| Formula | Case | Theory | Remark | Electron-impact total ionization cross section (TICS) at 200 eV [Å²] | Electron-impact total ionization cross section (TICS) at 500 eV [Å²] | Electron-impact total ionization cross section (TICS) at 1000 eV [Å²] |
|---|---|---|---|---|---|---|
| gaseous SiH4 | name: silane | binary-encounter-Bethe (BEB) theory on G0W0 levels//ωB97X-D3(BJ) | not checked against measurements | 3.41 | 1.88 | 1.11 |
| gaseous PbCl4 | name: lead tetrachloride | binary-encounter-Bethe (BEB) theory on G0W0 levels//ωB97X-D3(BJ) | not checked against measurements; too low, as an outer core shell is left out | 12.1 | 6.83 | 4.07 |